Calculated properties

DFT-PBEsol run on Mo1 N2 Ta1 (Imm2), (100) facet, 7.2 Å film finished: work function φ = 3.95 eV
DFT-PBEsol run on I1 In1, slab model of the (010) surface, about 12 Å thick, with Tl for the outermost In finished: VBM depth below vacuum = 4.18 eV
DFT-PBE run on Mo1 O6 W1 (P4cc), N_{O} defect (next to 1 W), 1 in 24 finished: max. atomic spin moment ms = 0.739 Bohr magnetons
HSE06@PBE run on WS2, neutral W vacancy in a sheet, 36-atom cell (remark: doubtful) finished: theoretical largest gap near EF = 0.976 eV
DFT-PBE run on Cd1 Cl4 Zn1, atomically thin sheet finished: lattice parameter a = 3.754 Å, cell length b = 12.99 Å, average nearest-neighbor distance = 2.524 Å, thickness between the outermost atoms = 2.997 Å, average distance d_avg from Zn to the 6 nearest atoms = 2.510 Å
DFT-HSE06 run on GaP (R-3m), neutral Ga-on-P antisite, 28-atom cell finished: theoretical largest gap near EF = 0.811 eV, theoretical highest occupied to lowest unoccupied eigenvalue gap = 0.000 eV; vs experiment: undoped GaP (zincblende, F-43m): band gap = 2.3 eV (300 K)
DFT-r2SCAN run on LiGe2N3 (Cmc21), neutral N vacancy (3-fold site), 36-atom cell finished: mean outward displacement of first-shell atoms from the defect site = -0.104 Å, greatest distance moved by any host atom = 0.235 Å
DFT-r2SCAN run on Nb1 Si4 Ta1 Ti2 (Pmmm), Ge_{Si} defect (site 2 of 2), 1 in 16 finished: lattice parameter a = 3.571 Å, cell length b = 4.533 Å, unit cell dimension c = 7.511 Å, average bond length at the dopant site (12 nearest neighbors) = 2.859 Å, atomic volume change ΔΩ/Ω0 = 0.616 %
PBE+D3(BJ) run on Mo1 S4 Sn1 (Pmmn), atomically thin sheet, 1 layer finished: average nearest-neighbor distance = 2.451 Å, thickness between the outermost atoms = 3.139 Å, lattice parameter a = 3.301 Å, cell length b = 6.232 Å
MACE-MPA-0 (machine-learned potential) run on N5 Sc1 V4 (P4/mmm) finished: cell volume per atom = 15.3 A^3/atom
PBE+D3 run on BiSb (P21/m), Pb substituting for Bi, 6.25% Pb finished: theoretical highest occupied to lowest unoccupied eigenvalue gap = 0.000 eV
MS2 run on Ge4 S3 Se1, atomically thin sheet (remark: doubtful: it includes the strain energy of another functional's geometry) finished: mixing energy relative to isostructural GeSe and GeS sheets = 6.396 meV per atom